Simulation summary

At the r²SCAN+D3(BJ) level, B2S3 (Cmc21) (+1% uniaxial strain along [100]) (remark: without LO-TO splitting) shows a highest-frequency Γ mode without LO–TO splitting of 720 cm^-1.
At the PET-MAD-S 1.6 (machine-learned potential) level, AuNb (Cmme) (remark: without LO-TO splitting) shows a highest-frequency Γ mode without LO–TO splitting of 209 cm^-1.
At the DFT (PBEsol) level, Ag₂Pt₃Zn (P4/mmm) (remark: without LO-TO splitting) shows a highest-frequency Γ mode without LO–TO splitting of 224 cm^-1.
At the DFT (PBEsol) level, ordered ZnSe₀.₅Te₀.₅ (I-42d) (remark: without LO-TO splitting) shows a highest-frequency Γ mode without LO–TO splitting of 214 cm^-1.